DFT results

zinc blende indium phosphide, P on the In site paired with an In monovacancy (PIn–VIn), charge -1, Cs symmetry, local vibrational mode: the 6th highest of 10 found about its light atoms, mostly of atoms other than the defect's P, in a phonon gap
functional: r2SCAN
remark: further local modes may be missing
share of the mode's kinetic energy (on a P 2.29 Å from the defect's P, the lower in share of 2 such): 0.05

reaction Hf(NH)Br* + H* → Hf(NH)* + HBr* on the Hf/N-terminated HfN(100) surface
functional: harmonic transition-state theory on r2SCAN+rVV10//rev-vdW-DF2
remark: the same calculation in rev-vdW-DF2 missed its lab check on barriers; freeing the products takes more than this barrier; probably too high; only an estimate, as no saddle converged; a reactant or product has no intact minimum
log10 of the forward rate constant in s⁻¹ (200 °C, per site at unit coverages): -28.7
log10 of the forward rate constant in s⁻¹ (300 °C, per site at unit coverages): -21.1
log10 of the forward rate constant in s⁻¹ (400 °C, per site at unit coverages): -15.7

diamond-cubic germanium (Fd-3m), substitutional Bi dopant paired with a substitutional C dopant (BiGe–CGe), most favourable atomic arrangement for each defect charge
functional: HSE06
lowest principal value of the elastic dipole (positive if it expands the crystal) (charge -1, Fermi level at the valence band top): -7.3 eV
middle principal value of the elastic dipole (positive if it expands the crystal) (charge -1, Fermi level at the valence band top): -7.3 eV
highest principal value of the elastic dipole (positive if it expands the crystal) (charge -1, Fermi level at the valence band top): 7.7 eV

clean InAs(111)B-2×2, reaction As4(g) → As4* (adsorption of a growth species), 1.92 nm² cell
functional: RPBE//r2SCAN+rVV10
remark: not checked against measurements
adsorption energy (negative if bound): 0.22 eV

Ru(CH3)Cp(CO)2 adsorbed on Ru(0001) precovered with 7.5 NH per nm², 1.59 nm² cell
functional: r2SCAN+rVV10//rev-vdW-DF2
remark: the same calculation in rev-vdW-DF2 missed its lab check on clean surfaces; it may split as it lands; the layer has a lower arrangement that the search missed
change in adsorption energy from the clean surface (positive if weaker): 0.56 eV

In–N bond rupture by aqueous HF2⁻ attack on the [In(OH)3–NH2]⁻ cluster used to model InN in alkali, with 3 extra explicit water molecules and 1 M etchant, route where the new group first attaches to the metal
functional: PBE0-D3(BJ)/SMD//B3LYP-D4
remark: this method missed its lab check; continuum solvation is poor at so high a charge; another path, with a much lower barrier, may be taken instead; the metal has fewer neighbors than in many solids, so may react far more easily than its film; the metal may hold too few waters; ωB97M-V's barriers on metals are below measured ones
Gibbs energy barrier at 25 °C (largest rise from the reactants or any minimum reached first): 35.4 kJ/mol
log10 of the Eyring rate per bond in s⁻¹ (25 °C, 1 mol/L of etchant): 6.6

orthorhombic YF3 (Pnma), C on Y's site
functional: r2SCAN
distance from the C atom to its nearest neighbour, F (charge -3): 1.31 Å
displacement of the C atom from the lattice site (charge -3): 2.05 Å
distance from the C atom to its nearest neighbour, F (charge -4): 1.38 Å
displacement of the C atom from the lattice site (charge -4): 2.31 Å
distance from the C atom to its nearest neighbour, F (charge -5): 1.63 Å
displacement of the C atom from the lattice site (charge -5): 3.81 Å

amorphous 10:1:1 indium-gallium-zinc oxide, O atom (bonded to 3 In and 1 Ga; 3.01 Å from the defect) at interstitial H (charge -1; as a hydroxyl; nearest metals Ga at 2.4 Å, In at 2.6 Å, In at 2.7 Å, In at 2.7 Å and In at 3.2 Å)
functional: r2SCAN
remark: not checked against measurements; a learned potential made the glass; metals trap two of the electrons, and in HSE06 such forms are almost never as stable as charge +1; includes a lasting rearrangement of the glass; without the cell's charged background, about 0.2 eV higher per unit of positive charge; with the core hole its sign may differ
initial-state O 1s binding-energy shift (relative to its element's mean in the defect-free film): 0.37 eV
initial-state O 1s binding-energy shift (relative to the same atom without the defect): 0.24 eV

bare Au(111), ordered monolayer of the carboxylic acid C12H25NO2 (R-COOH → RCOO* + ½ H2, R = 11-aminoundecyl), 4.58 molecules per nm², 1 per cell
functional: rev-vdW-DF2
remark: this kind of calculation missed its lab check; such changes were mostly too negative; without the herringbone reconstruction
change in work function on coating: -0.88 eV

SiF3(N(CH3)(SiH3)) + HF → SiH3(NHCH3) + SiF4 (in water), un-ionized molecules at 1 M in pure water, without explicit solvation
functional: PBE0-D3(BJ)/SMD//B3LYP-D4
remark: checked against only a few measurements; the continuum hydrates HF too weakly
Gibbs energy of reaction at 25 °C: -44.9 kJ/mol

Zn4SeS3 (P-43m), interstitial Ni, an ordered alloy, with the pure elements as reservoirs
functional: r2SCAN with HSE06 band edges
remark: a lower state may be missing; not checked against measurements
formation energy with Fermi level in mid gap: 2.01 eV
most stable charge with Fermi level in mid gap: 1 e

amorphous Ga-Zn-O with Ga:Zn = 1:2, Zn atom (bonded to 4 O at 1.95 to 2.18 Å), defect-free, melt-quenched sample 4
functional: r2SCAN
remark: such values missed their lab check; a learned potential made the glass
quadrupole coupling C_Q of ⁶⁷Zn: 19.8 MHz
field-gradient asymmetry η: 0.81